First-principles data

At the r²SCAN+SOC level, the neutral Au self-interstitial in tetragonal Sr₂AuAl₇ in P4mm, no. 99 (40-atom host supercell) shows a density of states within about 0.4 eV of the Fermi level of 0.290 states/eV per atom.

At the r²SCAN level, a neutral Pt-site vacancy in orthorhombic MoPt₂ in Cmcm, no. 63 (36-atom host supercell) shows a density of states within about 0.4 eV of the Fermi level of 0.574 states/eV per atom.

At the r²SCAN level, a neutral Au vacancy (site 1 of 4) in Au4Ga3Sn3 in P3m1 (40-atom cell) shows a density of states within about 0.4 eV of the Fermi level of 0.345 states/eV per atom.

According to HSEsol+SOC, monoclinic K₄ThO₄(010) in C2/m, no. 12 (5.6 Å thick film) has a theoretical band gap of 1.48 eV.